Calculated properties

Calculations on Y₂NiRh₂ intermetallic [Immm] with DFT (r2SCAN) yield an average QTAIM charge of Y of 1.63 e, an average QTAIM charge of Ni of -0.49 e and an average QTAIM charge of Rh of -1.38 e.